Calculated properties

Calculations on a neutral Cs interstitial in Cs2HgI4 (P21) (28-atom cell) with DD-PBE0 (remark: doubtful) yield a net μ_spin per cell of 1 Bohr magnetons.

Calculations on the (010) surface of InTiF5 (Imm2) (4.5 Å film) with HSE06 (remark: doubtful: it includes the strain energy of another functional's geometry) yield a surface energy per unit area of 0.13 J m⁻².

Calculations on a silver-for-iridium substitution in tetragonal IrRhCoAl3 (No. 99) (on 1 of 4 sublattice sites) with BLYP yield a DOS near EF (about ±0.4 eV) of 0.364 states/eV per atom, a DOS spin polarization near EF of 10.62 %, a net μ_spin per cell of 2.122 Bohr magnetons and a maximum site-projected spin moment of 0.550 Bohr magnetons.

With TM, we obtain for the (100) surface of RuRh2Pt (I-4m2) (5.7 Å film) a DOS near EF (about ±0.2 eV) of 1.464 states/eV per atom.

Calculations on a (110)-oriented surface of monoclinic K3BP2 (No. 15) (18.5 Å thick film) with HSE06 yield an average nearest-neighbor distance of 2.449 Å, a height difference between the highest and lowest nuclei in the film of 16.89 Å and a shortest nearest-neighbor distance of 1.762 Å.

With MACE-MPA-0 (machine-learned potential), we obtain for Cl substituting for O (site 1 of 2) in Sr2AlNbO6 (I4/m) (1 in 24) a substitution energy of 3.60 eV.

Calculations on a (010)-oriented surface of monoclinic InAlSe2 (No. 15) (12.1 Å thick film) with LDA yield an EA of 5.36 eV.

With SevenNet-0 (machine-learned potential), we obtain for tetragonal PuOF (No. 129) a ΔEf of -3.48 eV atom⁻¹.